Computed values

Crystal; Symmetry; Case; Theory; Remark; Result
Ru2Ni3Al5; Cmmm; -; r2SCAN; -; "unit cell dimension a 4.064 Å; cell parameter along the b axis 20.38 Å; lattice parameter c 2.997 Å; density 6.865 g/cm³; mean nearest-neighbour (NN) spacing 2.489 Å; average bond length from Al to its 14 closest atoms 2.695 Å"
SrNi2Zn3; #63; -; SevenNet-l3i5 (machine-learned potential); -; V/N 17.4 Å³/atom
Zn2InMg; #2; -; N12; -; density of states N(E) averaged over approximately EF ± 0.4 eV 0.331 states/eV per atom
Sr2SbBr; I41/amd; (101) surface, 5.8 Å film; HSE12; doubtful: it includes the strain energy of another functional's geometry; γ_surf 0.36 J m⁻²
La3PdIn11; P4/mmm; neutral La vacancy (12-fold site), 30-atom cell, from the pure elements; r2SCAN; -; energy of formation 2.97 eV
BaPbSr2Hf2S8; Amm2; -; PBEsol; doubtful: the cell and its end members may not have kept one structure; alloy formation enthalpy from the Cmmm parent compounds BaSrHfS4 and PbSrHfS4 -2.526 meV atom⁻¹
YZnPS; #166; 2D sheet, 1L; r2SCAN+D3(BJ); -; formation energy per atom -1.38 eV/atom
PdGa3; #63; -; HSE06; doubtful: it includes the strain energy of another functional's geometry; formation energy per atom -0.43 eV/atom
TiAl2; #194; vanadium atom occupying a titanium lattice site, 1 in every 12 substituted; PBEsol; -; ΔE_sub 1.02 eV
Nb2B3; #15; aluminum atom occupying a boron lattice site (site 1 of 3), 1 in every 30 substituted; HSE06; -; ΔE_sub 3.64 eV
YMnAu4(110) slab; #123; 7.5 Å thin film; HSE06; -; magnetization M 0.80 μB per atom
Fr2AgGaF6; #225; cadmium atom occupying a gallium lattice site, 1 in every 4 substituted; r2SCAN; -; "total spin moment ms of the cell 1 μB; maximum spin magnetic moment on a single atom 0.207 μB"
Y3Ge2Si2(001) slab; #12; 13.4 Å thin film; LDA; -; density of states N(E) averaged over approximately EF ± 0.2 eV 0.479 states/eV per atom
KSb2Se4; P-1; Br substituting for Se (site 1 of 4), 1 in 16; PET-OMAD-S (machine-learned potential); -; ΔE_sub -0.44 eV
Cu9ZnGa2; P4/mmm; neutral Cu vacancy (site 1 of 4), 48-atom cell; PBEsol; -; density of states N(E) averaged over approximately EF ± 0.4 eV 0.292 states/eV per atom
Ba5Al5Si; #187; neutral missing barium atom (16-fold site), periodic cell with 44 atoms; PBEsol; -; density of states N(E) averaged over approximately EF ± 0.4 eV 0.583 states/eV per atom
Yb5Cu2Cd; #140; neutral cadmium-on-ytterbium antisite (14-fold site), periodic cell with 32 atoms; r2SCAN; -; "average outward displacement of the defect's nearest neighbors -0.048 Å; maximum displacement of a host atom from its unrelaxed position 0.173 Å"
Ca4Ag2ZnGa; #166; -; PBEsol; -; density of states N(E) averaged over approximately EF ± 0.4 eV 0.638 states/eV per atom
NbW3MoC5; #156; neutral missing molybdenum atom, periodic cell with 40 atoms; HSE12s; -; density of states N(E) averaged over approximately EF ± 0.4 eV 0.225 states/eV per atom
Ba3SrO3; #160; -; PBEsol; -; formation energy per atom -2.20 eV/atom
HfNb6Mo2; #12; -; HSE06; -; density of states N(E) averaged over approximately EF ± 0.2 eV 0.915 states/eV per atom
Mg5Sc4; #139; -; OFR2; -; density of states N(E) averaged over approximately EF ± 0.4 eV 0.971 states/eV per atom
AuAsO3; C2/m; (100) surface, 9.7 Å film; HISS+SOC; -; theoretical direct gap Eg,dir 1.364 eV
Pt2AuAg8(100) slab; #12; 7.0 Å thin film; HSE06; doubtful; density of states N(E) averaged over approximately EF ± 0.2 eV 0.260 states/eV per atom
TiVCoAl; -; (110) film, about 8 Å thick, with Zn for the outermost Al; r2SCAN; doubtful; magnetization M 0.38 μB per atom
Mg7Sn(100) slab; #139; 4.5 Å thin film; HSE06; -; work function φ 3.74 eV
Hf2TiNi4Ge4; #71; neutral germanium-on-nickel antisite, periodic cell with 33 atoms; HSE06; -; density of states N(E) averaged over approximately EF ± 0.4 eV 0.315 states/eV per atom
Ge5S2Se2Te(010) slab; #8; 3.9 Å thin film; SG4; -; theoretical direct gap Eg,dir 0.985 eV
Na2FeSe2; #72; neutral missing selenium atom, periodic cell with 30 atoms; HISS; "not the ground state; doubtful: the cells may differ in a second way, such as a distortion that only some of them made, so their differences needn't come from the stated change"; "theoretical maximum gap around the Fermi energy 1.156 eV; theoretical energy of the lowest unoccupied state relative to the highest occupied state 1.156 eV"
In4Al2B2SbAs7; #8; -; MACE-MPA-0 (machine-learned potential); -; bulk modulus 64 GPa
Ga2GeO5; #58; tin atom occupying a gallium lattice site (6-fold site), 1 in every 8 substituted; HSE06; -; "theoretical maximum gap around the Fermi energy 3.781 eV; theoretical energy of the lowest unoccupied state relative to the highest occupied state 0.000 eV"
Ba2AgO6I; #148; neutral missing silver atom, 40-atom cell, μi = μi(pure element); PBEsol; -; energy of formation 0.28 eV